DFT results

Task: estimate the HSE06 result for rhombohedral In₄KRb₃Sb₄H₄ (space group No. 160).
Answer: atomic volume 30.6 Å³ per atom